Computed values

Compound	Space group	Method	ΔHf [eV/atom]	measured
Na2TcO3	C2/m, No. 12	DFT (r2SCAN)	-1.81	-
NdBiOSe2	P4/nmm, No. 129	optB86b-vdW	-1.74	-
Ni6Fe3Se4S4	R3m, No. 160	DFT (PBE)	-0.36	-
Li4SnO4	Cmcm, No. 63	DFT (r2SCAN)	-2.01	-
NaCuS	P6_3/mmc, No. 194	r2SCAN+rVV10	-0.79	-
CsNbBr3	P-6m2	r2SCAN+rVV10	-1.37	-
Na2SrCuF7	Cmmm, No. 65	DFT (r2SCAN)	-2.89	-
CsLi(BF4)2	P-4	DFT (r2SCAN)	-3.16	-
YPdSn	Pnma, No. 62	DFT (r2SCAN)	-0.99	-
HfO2	P4_2/nmc, No. 137	DFT (PBE)	-3.41	HfO2 (phase not stated): formation enthalpy -271 kcal/mol (298 K)
Sc3RhC4	C2/m, No. 12	DFT (PBE)	-0.51	-
Cu3AlS4	P-43m, No. 215	r2SCAN+rVV10	-0.63	-
double perovskite Ba2MgWO6	Fm-3m, No. 225	r2SCAN+U	-3.00	-
CrV4N5	Amm2	DFT (PBE)	-1.04	-
PbSnF4	P4/mmm, No. 123	DFT (r2SCAN)	-2.41	-
inverse spinel Mn2FeO4	Imma, No. 74	PBE+U	-1.89	-
Cs2HgSn	P-62m, No. 189	DFT (r2SCAN)	-0.24	-
CsMnAs	P4/nmm, No. 129	r2SCAN+rVV10	-0.68	-
Mg2TaN3	C2/m, No. 12	hybrid DFT (HSE06)	-1.18	-
Ag2CdI4	I-42m	r2SCAN+rVV10	-0.44	-
NpSe3	Pm-3n, No. 223	r2SCAN+rVV10	-1.20	-
Hf3As2Te2	R-3m, No. 166	r2SCAN+rVV10	-1.07	-
Mn2CrO6	P42/mnm	r2SCAN+U	-1.90	-
KLiMoO4	P6_3, No. 173	DFT (PBE)	-2.18	-
PCl9	P-42_1m, No. 113	r2SCAN+D4	-0.55	-
CuFeCl4	Cmcm	r2SCAN+U+rVV10	-0.88	-
Cs3MgBr4Cl	I4/mcm, No. 140	DFT (r2SCAN)	-2.00	-
Ra2SbCl	Fm-3m	HSEsol	-1.65	-
SrBe4O5	P1, No. 1	r2SCANh	-2.98	-
CrTiO3	R-3, No. 148	r2SCAN+rVV10	-2.84	-
LaCo2PtAl5	I4mm, No. 107	DFT (r2SCAN)	-0.68	-
BaB2O4	P2_12_12_1, No. 19	DFT (r2SCAN)	-2.85	-